Relaxed structures from a DFT study of an O vacancy near the interface of HfO2 on GaN(0001)

They can include metastable forms and reference structures, such as a clean host or a free molecule. Learned potentials proposed many of the starting structures, and made any amorphous part.

A periodic cell (Ga150H8Hf72N150O145, charge -2), relaxed in HSE06:
525
Lattice="11.037 11.47 0 -11.92 11.47 0 0.3635 -0.1144 23.3649" pbc="T T T"
N -2.522 2.602 0.086
N 2.566 3.972 0.121
N -0.502 4.727 0.149
N -6.578 6.385 0.139
N 4.89 6.373 0.113
N -1.23 7.876 0.099
N 0.993 10.246 0.126
N -10.499 10.271 0.113
N -5.206 11.887 0.097
N 6.274 11.883 0.093
N -2.979 14.04 0.073
N -6.141 14.832 0.088
N 5.362 14.818 0.079
N -1.059 16.153 0.139
Ga 0.804 16.73 0.078
N 1.401 18.595 0.062
N -1.685 19.337 0.108
N 0.566 1.599 0.189
N 1.839 7.023 0.151
N -4.483 8.633 0.217
N 6.993 8.632 0.218
N 4.169 9.329 0.227
N -7.31 9.351 0.229
N 0.103 13.027 0.199
N 2.212 15.328 0.155
N -3.47 5.637 0.276
N -2.158 10.908 0.348
N 9.325 10.924 0.34
N -3.931 17.106 0.293
N -8.26 12.446 0.368
N 3.231 12.407 0.393
Ga 4.374 4.56 0.718
Ga 0.555 8.427 0.706
Ga -2.672 9.067 0.735
Ga 3.929 16.017 0.719
Ga 0.124 19.89 0.698
Ga -3.107 20.544 0.737
Ga -0.752 2.917 0.816
Ga 1.26 5.262 0.8
Ga -1.647 6.11 0.821
Ga 5.836 10.076 0.848
Ga -8.69 10.586 0.762
Ga 2.796 10.575 0.778
Ga -3.44 12.299 0.795
Ga 8.036 12.316 0.782
Ga -1.186 14.366 0.839
Ga -4.365 15.248 0.777
Ga 7.109 15.251 0.777
Ga 3.562 7.598 0.892
Ga -5.639 10.073 0.851
Ga -6.533 13.085 0.88
Ga 4.942 13.088 0.882
Ga 1.801 13.643 0.905
Ga -9.677 13.668 0.901
Ga -2.093 17.57 0.852
Ga -5.298 18.326 0.949
Ga 3.07 19.053 0.875
Ga -4.859 6.859 0.953
Ga -11.82 11.391 0.993
Ga -0.346 11.366 1.006
N 4.444 4.568 2.722
N 0.512 8.384 2.714
N -2.599 9.127 2.738
N 4.016 16.034 2.726
N 0.066 19.866 2.708
N -3.041 20.603 2.735
N -0.8 3.002 2.792
N -3.899 3.811 2.758
N 1.357 5.313 2.766
N -1.701 6.098 2.781
N 3.579 7.61 2.823
N -5.654 9.972 2.808
N 5.826 9.97 2.806
N -8.752 10.665 2.76
N 2.729 10.651 2.776
N -3.455 12.226 2.764
N 8.027 12.23 2.756
N -6.544 13.005 2.812
N 4.938 13.003 2.818
N -9.652 13.724 2.838
N -1.247 14.46 2.799
N -4.345 15.277 2.756
N 0.921 16.787 2.779
N -2.148 17.57 2.795
N 3.135 19.087 2.813
N -4.812 6.852 2.859
N -0.379 11.399 2.904
N 1.819 13.702 2.851
N -5.259 18.32 2.856
N -0.818 22.886 2.89
Ga -2.577 2.533 3.407
Ga 2.696 4.055 3.402
Ga -0.396 4.799 3.41
Ga -3.461 5.584 3.426
Ga 4.888 6.327 3.431
Ga 1.797 7.1 3.399
Ga -1.255 7.889 3.385
Ga -4.353 8.658 3.415
Ga 7.13 8.659 3.414
Ga -7.428 9.403 3.393
Ga 4.059 9.409 3.408
Ga 0.982 10.131 3.432
Ga -2.173 10.905 3.419
Ga 9.308 10.91 3.41
Ga -5.21 11.736 3.432
Ga 6.27 11.739 3.429
Ga -8.314 12.44 3.408
Ga 3.163 12.443 3.41
Ga -3.014 14.002 3.413
Ga -6.121 14.8 3.393
Ga 5.352 14.803 3.393
Ga 2.225 15.545 3.351
Ga -0.788 16.277 3.371
Ga -3.896 17.051 3.429
Ga 4.436 17.796 3.417
Ga 1.344 18.531 3.363
Ga -1.689 19.359 3.38
Ga 0.539 21.598 3.421
Ga 0.502 1.746 3.463
Ga 0.062 13.211 3.469
N 0.498 1.76 5.406
N 2.706 4.061 5.365
N -0.386 4.815 5.378
N -3.463 5.589 5.383
N 4.91 6.348 5.38
N 1.814 7.106 5.367
N -1.262 7.88 5.36
N -4.347 8.644 5.375
N 7.132 8.643 5.373
N -7.431 9.402 5.36
N 4.049 9.396 5.369
N 0.954 10.15 5.39
N -2.156 10.919 5.376
N 9.325 10.923 5.369
N -5.218 11.705 5.377
N 6.264 11.703 5.376
N 3.165 12.448 5.367
N -8.317 12.456 5.362
N 0.053 13.223 5.413
N -3.024 13.991 5.381
N 8.461 13.994 5.376
N -6.116 14.776 5.352
N 5.37 14.774 5.355
N 2.272 15.521 5.359
N -0.837 16.279 5.375
N -3.911 17.058 5.384
N 4.47 17.82 5.374
N 1.373 18.588 5.365
N -1.704 19.353 5.358
N 0.512 21.628 5.38
Ga 2.277 2.265 5.979
Ga -0.819 3.04 6.03
Ga 4.476 4.567 5.991
Ga 1.377 5.328 6.007
Ga -1.699 6.102 6.011
Ga -4.804 6.864 6.002
Ga 6.68 6.865 6.006
Ga 3.582 7.622 6
Ga 0.494 8.376 6.019
Ga -2.588 9.144 6.024
Ga 8.895 9.144 6.018
Ga -5.673 9.915 5.996
Ga 5.81 9.916 5.999
Ga -8.756 10.668 5.989
Ga 2.724 10.669 5.996
Ga -0.385 11.432 5.997
Ga 11.095 11.431 5.991
Ga -3.457 12.204 6.015
Ga 8.023 12.205 6.011
Ga -6.547 12.978 5.968
Ga 4.932 12.979 5.966
Ga 1.838 13.739 5.969
Ga -1.26 14.513 6.026
Ga -4.345 15.271 5.995
Ga 7.133 15.272 5.993
Ga 4.028 16.036 5.977
Ga 0.938 16.795 5.968
Ga -2.134 17.566 6
Ga 3.135 19.092 5.986
Ga 0.057 19.844 6.008
N 2.28 2.268 7.926
N 4.488 4.568 7.937
N -5.676 9.91 7.949
N -8.761 10.675 7.94
N 2.717 10.671 7.946
N 11.094 11.452 7.948
N -6.536 12.964 7.911
N 4.944 12.962 7.91
N 1.837 13.734 7.924
N 7.145 15.269 7.949
N 4.049 16.039 7.93
N -0.808 3.047 8.007
N 1.38 5.331 7.978
N -1.702 6.101 7.977
N -4.801 6.871 7.969
N 6.675 6.871 7.971
N 3.579 7.622 7.964
N 0.486 8.378 7.98
N -2.586 9.152 7.984
N 8.891 9.154 7.98
N 5.803 9.908 7.951
N -0.385 11.447 7.953
N -3.454 12.191 7.971
N 8.027 12.193 7.967
N -1.253 14.513 8.007
N -4.337 15.267 7.95
N 0.937 16.8 7.962
N -2.147 17.571 7.973
N 3.139 19.095 7.957
N 0.043 19.852 7.974
Ga 2.727 4.046 8.545
Ga -8.301 12.467 8.531
Ga 3.176 12.469 8.527
Ga -6.113 14.742 8.535
Ga 5.364 14.745 8.527
Ga 2.283 15.518 8.528
Ga 0.532 1.748 8.587
Ga -0.384 4.846 8.639
Ga -3.476 5.594 8.584
Ga 4.906 6.352 8.595
Ga 1.819 7.118 8.608
Ga -1.283 7.879 8.647
Ga -4.354 8.659 8.628
Ga 7.126 8.659 8.63
Ga -7.436 9.405 8.587
Ga 4.044 9.406 8.594
Ga 0.941 10.18 8.562
Ga -2.126 10.926 8.638
Ga 9.353 10.926 8.633
Ga -5.23 11.684 8.582
Ga 6.25 11.684 8.579
Ga 0.09 13.218 8.585
Ga -3.029 13.973 8.58
Ga 8.449 13.974 8.58
Ga -0.823 16.315 8.624
Ga -3.916 17.063 8.582
Ga 4.462 17.822 8.585
Ga 1.377 18.585 8.589
Ga -1.724 19.348 8.637
Ga 0.499 21.649 8.556
N 2.761 4.036 10.482
N -3.498 5.587 10.537
N -7.449 9.416 10.544
N 4.031 9.415 10.55
N 0.935 10.196 10.497
N -5.221 11.671 10.529
N 6.26 11.669 10.524
N -8.278 12.476 10.454
N 3.2 12.476 10.451
N -6.107 14.723 10.462
N 5.374 14.726 10.456
N 2.32 15.506 10.471
N -3.942 17.055 10.534
N 0.494 21.667 10.492
N 0.565 1.764 10.56
N 4.878 6.353 10.561
N 1.799 7.117 10.591
N -1.29 7.879 10.606
N -4.364 8.677 10.582
N 7.115 8.674 10.584
N -2.101 10.935 10.603
N 9.378 10.936 10.598
N 0.121 13.231 10.561
N -3.031 13.951 10.552
N 8.449 13.954 10.552
N -0.817 16.324 10.643
N 4.437 17.824 10.555
N 1.356 18.587 10.578
N -1.733 19.348 10.598
N -0.374 4.858 10.651
Ga 2.369 2.263 11.12
Ga -0.806 3.027 11.064
Ga 4.523 4.526 11.12
Ga 1.468 5.28 11.138
Ga -4.814 6.894 11.137
Ga 6.667 6.891 11.144
Ga 0.47 8.45 11.123
Ga -8.772 10.716 11.077
Ga 2.706 10.719 11.079
Ga 4.953 12.96 11.144
Ga 1.925 13.737 11.111
Ga -1.248 14.496 11.062
Ga -4.372 15.252 11.054
Ga 7.106 15.254 11.055
Ga 4.08 15.997 11.11
Ga 1.026 16.75 11.122
Ga 0.028 19.917 11.109
Ga 3.567 7.655 11.193
Ga 11.139 11.449 11.244
Ga -3.479 12.139 11.168
Ga 8 12.14 11.162
Ga -6.527 12.959 11.158
Ga 3.122 19.124 11.182
Ga -1.777 6.123 11.306
Ga -2.602 9.159 11.336
Ga 8.879 9.158 11.331
Ga -5.708 9.938 11.261
Ga 5.773 9.939 11.265
Ga -0.34 11.449 11.253
Ga -2.217 17.588 11.294
O -0.881 2.793 12.912
O 2.064 5.28 12.946
H -2.626 9.248 12.891
H 8.856 9.251 12.886
O -8.975 11.028 12.859
O 2.5 11.029 12.86
O 4.926 12.745 12.943
O -1.329 14.254 12.912
O -4.402 15.149 12.924
O 7.078 15.159 12.926
O -7.126 15.695 12.945
O 4.352 15.702 12.936
O 1.617 16.751 12.934
O 2.503 2.38 13.01
O -5.065 6.904 12.979
O 6.409 6.891 12.985
O 0.638 8.634 12.994
O -6.562 12.745 12.959
O 2.052 13.859 13.001
O 0.192 20.098 12.982
O 0.335 0.087 13.111
O -2.206 6.25 13.083
O 3.4 7.869 13.075
O -5.834 9.921 13.121
O 5.655 9.921 13.125
O -0.11 11.553 13.122
O -3.615 12.082 13.09
O 7.868 12.089 13.083
O -2.65 17.703 13.07
O 2.951 19.344 13.066
Hf 1.54 7.057 13.9
Hf -3.101 13.939 13.909
Hf 8.38 13.945 13.903
Hf 1.096 18.521 13.887
Hf 0.694 1.94 13.978
Hf 0.255 13.411 13.976
Hf -5.051 5.108 14.083
Hf -5.483 16.566 14.088
Hf 5.146 8.041 14.187
Hf -6.33 8.054 14.169
Hf -8.013 12.309 14.165
Hf 3.484 12.301 14.153
Hf 3.347 4.357 14.347
Hf -10.253 10.208 14.323
Hf 1.232 10.21 14.343
Hf 2.896 15.82 14.334
O 4.709 6.038 14.613
Hf -4.598 11.098 14.63
Hf 6.888 11.093 14.617
O 4.26 17.52 14.598
O -0.032 6.002 14.692
O -0.475 17.474 14.694
Hf -2.041 6.193 15.023
O -4.66 9.023 14.986
O 6.818 9.015 14.988
Hf -2.487 17.657 15.01
O -2.457 4.102 15.052
O -10.06 12.287 15.149
O 1.44 12.288 15.142
O -2.929 15.561 15.06
O 1.493 3.436 15.166
O -8.411 10.479 15.169
O 3.093 10.467 15.159
O 1.017 14.916 15.154
O -1.005 1.826 15.351
O 2.425 5.931 15.425
O -1.462 13.312 15.36
O 3.527 14.013 15.408
O 1.976 17.394 15.427
O 1.454 8.3 15.476
O -6.363 11.865 15.544
O 5.143 11.87 15.527
O -4.189 13.17 15.496
O 7.328 13.187 15.502
O -7.958 14.006 15.457
O 1.013 19.77 15.46
O -4.038 6.295 15.552
O -4.484 17.745 15.55
O -0.144 10.176 15.813
O -5.911 15.56 15.774
O 5.58 15.573 15.766
O -0.598 21.635 15.786
O -2.937 10.749 15.875
O 8.553 10.749 15.858
O -7.18 8.411 16.085
O 4.284 8.384 16.103
O -2.228 19.424 16.203
Hf 0.704 4.952 16.328
O -1.795 7.948 16.252
Hf 0.262 16.434 16.336
Hf -3.645 8.887 16.675
Hf 7.859 8.904 16.665
Hf -1.194 11.671 16.685
Hf 10.299 11.661 16.682
Hf -5.914 13.699 16.698
Hf 5.593 13.705 16.713
Hf 4.215 10.397 16.848
Hf -2.09 3.149 16.901
O -1.466 5.259 16.877
Hf -7.298 10.405 16.858
Hf -2.537 14.612 16.921
O -1.942 16.748 16.863
Hf 2.981 7.135 17.018
Hf 2.119 13.661 17.019
Hf 2.559 18.628 16.986
O -5.256 10.189 17.148
O 6.244 10.183 17.139
Hf -9.407 13.7 17.053
Hf 0.006 8.605 17.198
Hf -0.441 20.067 17.153
O 2.449 4.365 17.344
O 4.662 5.885 17.327
O 1.976 15.77 17.333
O 4.18 17.355 17.293
Hf -4.842 5.481 17.409
Hf -5.233 16.933 17.421
O -0.051 3.526 17.525
O 0.74 6.603 17.494
O 0.415 12.7 17.54
O 0.288 18.097 17.505
O 0.868 1.162 17.578
O -4.383 14.919 17.565
O 7.111 14.95 17.567
O -0.543 15.093 17.613
O -8.363 12.015 17.71
O 3.138 11.978 17.673
O 1.637 20.402 17.838
O -4.599 7.53 17.885
O 6.952 7.504 17.869
O 2.047 8.897 17.877
O -2.094 12.921 18.043
O 9.367 12.912 18.032
O 4.035 14.321 18.042
O -7.498 14.311 18.105
O -0.847 10.24 18.203
O -1.294 21.656 18.185
O 5.676 12.399 18.338
O -5.797 12.415 18.355
O -3.293 9.605 18.681
O 8.188 9.61 18.672
Hf 3.829 4.745 18.809
O -3.06 5.876 18.817
O 4.423 9.82 18.831
Hf 3.319 16.196 18.805
Hf -1.108 5.704 18.867
O -7.072 9.89 18.856
Hf -1.553 17.074 18.872
O -3.54 17.224 18.851
O 3.056 6.715 19.084
O -0.939 7.711 19.114
O 2.665 18.243 19.053
O -1.638 19.099 19.119
Hf 0.054 2.271 19.185
Hf -5.108 10.595 19.183
Hf 6.357 10.593 19.182
Hf -0.303 13.784 19.201
O -6.061 16.322 19.247
O 5.429 16.352 19.221
O 2.114 2.775 19.319
O 1.891 14.022 19.267
O -1.367 3.774 19.591
Hf -7.569 12.645 19.623
Hf 3.831 12.698 19.607
O -1.853 15.154 19.637
Hf -3.639 7.636 19.734
Hf -8.622 8.938 19.712
Hf 2.844 8.96 19.732
Hf -3.987 19.068 19.683
Hf -1.829 10.533 19.957
Hf 9.632 10.493 19.956
O -0.082 0.571 20.302
O 2.289 10.729 20.335
O 6.441 8.916 20.425
O -9.157 10.693 20.396
O -3.57 11.662 20.443
O 7.904 11.652 20.445
O -0.547 12.133 20.369
O -5.082 8.941 20.457
O -6.204 11.562 20.749
O 5.249 11.559 20.733
O -6.367 13.996 20.7
O 5.101 14.005 20.67
O 0.789 19.285 20.687
O 1.359 5.132 20.804
O 1.36 7.917 20.878
O 3.9 4.71 20.959
O -2.44 8.762 20.962
O 3.583 16.22 20.997
O -2.908 20.237 21.012
O -1.399 5.933 21.057
O 4.004 7.945 21.131
Hf 5.721 15.92 21.116
O -1.809 17.335 21.078
O -4.602 6.485 21.183
O -7.516 7.958 21.154
O -0.335 9.92 21.249
O -0.079 14.515 21.221
Hf -5.75 15.901 21.157
O -5.018 17.941 21.174
Hf 2.123 17.884 21.205
O 0.178 2.854 21.277
Hf -0.633 7.88 21.298
O -8.975 12.963 21.31
O -3.992 14.897 21.288
O 7.516 14.889 21.255
Hf -1.131 19.306 21.32
O -0.772 21.342 21.251
Hf 2.127 3.355 21.446
Hf 2.646 6.456 21.437
O 2.532 12.926 21.389
Hf 1.893 14.936 21.38
Hf -4.82 12.841 21.523
Hf 6.618 12.829 21.505
Hf -1.49 3.945 21.646
Hf -10.492 11.418 21.626
Hf 1.005 11.489 21.648
Hf -1.886 15.369 21.686
Hf -5.762 8.022 22.098
Hf 5.795 8.028 22.053
H -3.219 5.766 22.655
H -1.671 10.792 22.706
H 9.796 10.798 22.696
H -7.945 12.439 22.717
H 3.526 12.414 22.742
H -3.648 17.215 22.664
